Relaxed structures from a DFT study of the aqueous cleavage of the Si-Si bond of SiH2(OH)-Si(SiH3)2GeH3 (a cluster model of SiGe) by HF2⁻; 3 further explicit waters

They can include metastable forms and fragments. Learned potentials proposed many of the starting structures.

An intermediate (2 F, 1 Ge, 19 H, 4 O and 4 Si atoms, charge -1, singlet), relaxed in B3LYP-D4 in a continuum of water:
30
pbc="F F F"
O -1.862 0.231 -2.792
Si -0.257 0.299 -1.909
Si -1.095 -0.482 0.157
Si 0.498 -1.649 1.417
Si -1.787 1.334 1.466
Ge -3.012 -1.894 -0.103
F -3.654 1.76 -2.366
F 1.412 0.484 -1.115
O 3.728 -0.961 -0.798
O 4.336 0.491 1.564
O 2.291 2.164 0.782
H -2.21 -0.657 -2.969
H 0.366 -0.674 -2.842
H -0.218 1.76 -2.166
H -0.147 -2.317 2.583
H 1.157 -2.709 0.607
H 1.556 -0.75 1.948
H -2.383 0.884 2.754
H -0.639 2.225 1.793
H -2.807 2.152 0.757
H -2.73 -3.048 -1.092
H -3.429 -2.53 1.243
H -4.228 -1.11 -0.644
H -2.886 1.09 -2.539
H 2.876 -0.521 -0.992
H 4.02 -0.528 0.033
H 3.597 1.122 1.377
H 4.025 -0.032 2.319
H 1.587 2.278 1.439
H 1.895 1.589 0.087
